Calculated properties

DFT-PBE predicts that Ac2Pt2Bi (P4/mbm) has a computed bandgap energy of 0.00 eV.

DFT (r2SCAN) predicts that Sc2Nb2CuP4 (P-6m2) has a computed bandgap energy of 0.00 eV.

When ZnGeAs2 (I-42d) is measured, the band gap is 1.15 eV (chalcopyrite, 300 K). hybrid DFT (HSE06) gives chalcopyrite zinc germanium arsenide a computed bandgap energy of 1.12 eV.

Experiment gives ZnAl2S4 (spinel, Fd-3m) a band gap of 3.42 eV. DFT (r2SCAN) gives zinc thioaluminate (#82) a computed bandgap energy of 3.67 eV.